[r2SCAN] SnGe11 (Pmm2): density of states within about 0.4 eV of the Fermi energy = 0.030 states/eV per atom
[HSE06] La5Sb3Br (P63/mcm), neutral Sb-on-Br antisite, 36-atom cell: density of states within about 0.4 eV of the Fermi energy = 0.619 states/eV per atom
[OFR2] CaZn (Pm-3m): density of states within about 0.2 eV of the Fermi energy = 0.661 states/eV per atom, Fermi velocity averaged over the Fermi surface = 6.574 10⁵ m/s
[optB88-vdW] TlAuI6 (C2/m): electron band mass = 0.31 m_0
[BEEF-vdW] BaSr4O5 (C2/m): calculated VBM–CBM gap = 3.13 eV
[PBEsol] BaIr2BP (I4mm), gallium substituting for boron, site fraction 1/5: ΔE_sub = -0.24 eV
[PBEsol+DMFT] KLa2MnO5 (Immm): highest long-lived on-site d-electron moment in the paramagnetic (PM) phase = 3.890 μB, largest instantaneous d-shell magnetic moment = 3.986 μB
[LDA] MgZn5O6 (P-4m2), neutral magnesium vacancy defect, 48-atom simulation cell, with respect to the elemental phases (remark: doubtful: it includes the strain energy of another functional's geometry): formation energy E_f = 8.62 eV